First-principles data

1. NbRu2Al in P4/mmm, +2.4% uniaxial strain along [100], other dimensions held: DFT (PBE) D(E) averaged from about 0.2 eV below to about 0.2 eV above E$_{F}$ 0.322 states/eV per atom, total energy per atom referenced to zero strain 8.837 meV/atom, uniaxial tensile stress (negative in compression) 8.218 GPa